With r2SCAN, we obtain for ZrIr2 (I41/amd) a density of 16.26 g/cm3, a signed distance to the hull of all other phases (positive above) of -4 meV per atom, a cohesive energy of 7.51 eV per atom and a density of states at the Fermi level of 0.52 per eV per atom.
With r2SCAN, we obtain for the (112) ZrCuGe2 surface (P4/nmm, No. 129) an adsorption energy of intact NH3 (r²SCAN) of -1.30 eV.
Calculations on Hf2CN (P4/mmm, No. 123) with r2SCAN yield a formation energy from the elements of -1.6 eV per atom.
With r2SCAN+rVV10, we obtain for tetragonal lead titanate (P4mm, No. 99) a density of 7.96 g/cm3, a signed distance to the hull of all other phases (positive above) of -40 meV per atom and a cohesive energy of 5.91 eV per atom. As measured, it has a density of 7.82 g/cm³ (macedonite, tetragonal, natural mineral).
With r2SCAN+U, we obtain for K4FeCrO8 (P2_1/m, No. 11) an atomic volume of 16 Å3/atom.
Calculations on the (0001) CsPd3Tl2 surface (P-3m1, No. 164) with r2SCAN+rVV10 yield a surface energy of 0.4 J/m2.
Calculations on Cs2Zn3S4 (Ibam, No. 72) with HSE06 yield a calculated VBM–CBM gap of 4.0 eV.
Calculations on LaScSe3 (Pnma, No. 62) with HSE06 yield a calculated VBM–CBM gap of 2.3 eV.
With PBE, we obtain for Br–Si–Si–Br dimers at +1.5% strain a ΔE(strain + steric) of 0.05 eV per dimer and an ionization energy of 5.38 eV.
Calculations on Li3MgAlTe2Se2 (P2_1/c, No. 14) with r2SCAN+rVV10 yield a density of 3.94 g/cm3 and a cohesive energy of 3.46 eV per atom.
With r2SCAN+rVV10, we obtain for NaCaAs (F-43m, No. 216) a density of 2.80 g/cm3, a signed distance to the hull of all other phases (positive above) of -31 meV per atom and a cohesive energy of 3.18 eV per atom.
With r2SCAN, we obtain for 750 °C-grown Ge with 10^20.15/cm³ Ga doping (remark: an upper limit) a common logarithm of the compensating charge per cubic centimetre of 12.
With r2SCAN, we obtain for TaNb4Te2S2 (Cm, No. 8) a total magnetic moment per atom of 0.0 μB per atom.
Calculations on Ca3InP3 (Pnma, No. 62) with DD-r2SCANH with spin-orbit coupling yield a calculated VBM–CBM gap of 1.9 eV.
With r2SCAN+U, we obtain for β-manganese dioxide (P4_2/mnm, No. 136) a total magnetic moment per atom of 0.0 μB per atom.
With r2SCAN+rVV10, we obtain for niobium dioxide bromide (NbO2Br) (Pnma, No. 62) a formation energy from the elements of -2.4 eV per atom.